DFT results

[DFT (PBEsol)] tetragonal Mn4 N1 O1 [I41md] (remark: not the ground state; doubtful): energy of formation = -0.4 eV per atom
[PET-OMat-S (machine-learned potential)] trigonal Co2 Ru1 Si5 Ti1 [P3m1]: energy of formation = -0.4 eV per atom
[rev-vdW-DF2] monoclinic Br1 H3 Li1 N1 [P21]: energy of formation = -0.9 eV per atom
[DFT (r2SCAN)] monoclinic Al8 As4 Ga1 In1 P6 [Pm]: energy of formation = -0.6 eV per atom